DFT results

The adsorbed product of the step Fe(CO)5 → Fe(CO)4* + CO on hydroxylated α-cristobalite SiO2(101) (single silanols, 4.9 OH/nm²) (coverage 0.61 per nm²) was studied in r²SCAN on r²SCAN+rVV10 geometries (remark: the product may have lower forms), where its vacuum-level shift upon adsorption (vs. the adsorbate-free surface) equals 0.14 eV.
Within r²SCAN on r²SCAN+rVV10 geometries, the adsorbed product of the step O-AlMe2* + O → O-AlMe(CH2)* + OH (earlier: AlMe3 monomer binds at O-H and loses Me as CH4) on α-Al2O3 (0001) (hydroxylated, bridging OH: 15.3 nm⁻²) (coverage 0.73 per nm²) (remark: the product may have lower forms) is found to have a vacuum-level shift upon adsorption (vs. the adsorbate-free surface) of 0.56 eV.